[r²SCAN+SOC] Zn2SnGeN4 (space group Pc), Sb substituting for Ge, 1 in 4: substitutional energy = 2.83 eV
[LDA] CdHgTe2 (space group P3m1), gallium substitutional on mercury (GaHg), 1 in 9 (remark: doubtful): substitutional energy = 0.22 eV
[SevenNet-l3i5 (machine-learned potential)] Mo3CrN4 (space group P-3m1), aluminum substitutional on chromium (AlCr), 1 in 4: substitutional energy = -0.88 eV
[PBEsol] ScSbTe3, lead substitutional on scandium (PbSc) in a sheet, 1 in 4: substitutional energy = 2.71 eV
[PBE+D3(BJ)] CdCl2 (space group P-4m2), indium substitutional on cadmium (InCd), 1 in 8: substitutional energy = 0.93 eV
[SevenNet-l3i5 (machine-learned potential)] TiTaSi4 (space group F222), nickel substitutional on silicon (NiSi) (14-fold site), 1 in 24: substitutional energy = 0.27 eV
[PBEsol] Mg5Au (space group R32), silver substitutional on gold (AgAu), 1 in 4: substitutional energy = 0.76 eV
[PET-OMAD-S+D3(BJ) (machine-learned potential)] CdSc2O4 (space group R3m), zinc substitutional on cadmium (ZnCd) (4-fold site), 1 in 4: substitutional energy = -0.74 eV